DFT results

RPBE ΔSCF on r²SCAN+rVV10 geometries run on bare Mo(110) slab, surface Mo atom (bonded to 10 Mo, and to C and Ru of the adsorbate; 0.1 Å above the adsorbate-free surface's top heavy atom) beside intact adsorbed (benzene)(1,3-cyclohexadiene)ruthenium, coverage 0.89 per nm² (remark: its lab check passed, but had no case like this; partly dissociated, with a bond stretched by over 18%) finished: Mo 3d5/2 BE (vs. EF, one-point calibration to experiment) = 227.87 eV, EB(Mo 3d5/2) − EB(substrate Mo 3d5/2) = -0.03 eV
r²SCAN ΔSCF on r²SCAN+rVV10 geometries run on (0001)-oriented AlN with three-quarters of a monolayer of fluorine atoms, referenced to the topmost aluminum layer, Mo atom (bonded to 2 O and 2 Cl, and to F of the surface) of intact adsorbed MoO2Cl2, coverage 1.00 per nm² (remark: its lab check passed, but had no case like this; the slab has an unscreened polarization field; the slab's own field lowers the top's lines by roughly 0.55 eV against the substrate's; its calibration, in a metal, may not carry over; a bond of the surface opens; less sure, as electrons probably drifted into a level that the hole pulls down; functionals disagree widely; less sure for a transition metal in a compound) finished: binding energy Eb of the molybdenum 3d5/2 level with respect to the vacuum level of the surface without adsorbates (calibrated to one measured line) = 239.87 eV
RPBE ΔSCF on r²SCAN+rVV10 geometries run on bare Ir(111), Mo atom (in Cl2MoO; bonded to O and 2 Cl, and to 2 Ir of the surface) of the adsorbed product of the step MoO2Cl2 → MoOCl2* + O*, coverage 0.98 per nm² (remark: its lab check passed, but had no case like this; its calibration, in a metal, may not carry over; the product may have lower forms; less sure for a transition metal in a compound) finished: Mo 3d5/2 BE (vs. EF, one-point calibration to experiment) = 229.20 eV
PBEsol ΔSCF on r²SCAN+rVV10 geometries run on Si(100)-(2×1) slab with one OH at the same end of every dimer in a row and one H at the opposite end, Mo atom (in C12H31MoN4; bonded to 4 N, and to O of the surface) of reacted Mo(NtBu)2(NMe2)2 (turned into C12H31MoN4 (with H from the slab, on O)), coverage 0.42 per nm² (remark: its lab check passed, but had no case like this; the surface is metastable, as it has a lower form; its calibration, in a metal, may not carry over; other products may be lower; less sure, as electrons probably drifted into a level that the hole pulls down; less sure for a transition metal in a compound) finished: binding energy Eb of the molybdenum 3d5/2 level with respect to the vacuum level of the surface without adsorbates (calibrated to one measured line) = 234.66 eV
PBEsol ΔSCF on r²SCAN+rVV10 geometries run on Ru(0001) slab with an ordered (2×2) overlayer of O adatoms in threefold hcp positions (¼ monolayer), Mo atom (bonded to 3 C, and to O and 3 Ru of the surface) of intact adsorbed Mo(C6H6)2, coverage 0.99 per nm² (remark: its lab check passed, but had no case like this; partly dissociated, with a bond stretched by over 18%; its calibration, in a metal, may not carry over; at best metastable, as a reacted form is lower; a bond of the surface opens; less sure for a transition metal in a compound) finished: Mo 3d5/2 BE (vs. EF, one-point calibration to experiment) = 228.04 eV
r²SCAN ΔSCF on r²SCAN+rVV10 geometries run on bare Al(111) slab, Mo atom (bonded to 5 Cl, and to Al of the surface) of intact adsorbed MoCl5, coverage 0.91 per nm² (remark: its lab check passed, but had no case like this; may be in another magnetic state; its calibration, in a metal, may not carry over; less sure for a transition metal in a compound) finished: Mo 3d5/2 BE (vs. EF, one-point calibration to experiment) = 227.32 eV